Simulation summary

Compound  System  Theory  Remark  Trajectory maximum of E_pot − E_pot(perfect crystal) [eV]
WSe2  Se PKA, 2H polytype, bonded to 3 W, 150-atom cell at 0 K, at r2SCAN+rVV10's lattice, kicked along [-1 0.04 0.96 0.42], 4° from pointing at a bonded neighbour, on a line that passes 0.2 Å from the W atom 2.5 Å ahead, one trajectory after a recoil of 35.7 eV  HSE06 on r2SCAN geometries  not checked against measurements  28.36